Calculations on Ge<sub>4</sub>La<sub>2</sub>SiV<sub>3</sub> (space group Ibam) with GGA-PBE yield a magnetic moment of 0.3 μ_B/atom.

With GGA-PBE, we obtain for Pt3Fe (space group Cmmm) (+3% biaxial strain in the (001) plane) a magnetic moment of 1.0 μ_B/atom. Measurements on unstrained Pt3Fe (disordered, Fm-3m) find a saturation moment per atom of 1 μB (disordered by plastic deformation, 24.9 at.% Fe).